First-principles data

r2SCAN meta-GGA gives BaMnSO (space group P2$_{1}$/m, No. 11) an electron effective mass of 0.75 mₑ.